Simulation summary

* α-quartz GeO2 [P3121], vacancy of Ge, net spin 0 μB at charge -2 and 1 μB at charge -3, in a metastable form at charge -2: r2SCAN (remark: a lower electronic state was found; one charge is never the lowest (negative U); an unsure charge correction; one vibration describes it poorly; from an extrapolated curve; such barriers missed their lab check, and real ones can be far lower) Marcus capture barrier (electron capture at charge -2) 0.55 eV
* a-HfO₂ with OH coverage of 6.7 nm⁻², surface Hf atom (bonded to 5 O, and to O of the adsorbate; 2.9 Å below the adsorbate-free surface's top heavy atom) beside intact adsorbed Ti(OMe)4, 0.84 nm⁻² coverage: r²SCAN+rVV10 (remark: one small patch, and a learned potential made the glass; a bond of the surface opens) shortest bond length Hf-O 1.99 Å, longest bond length Hf-O 2.13 Å, bond length Hf-O (to the adsorbate) 2.23 Å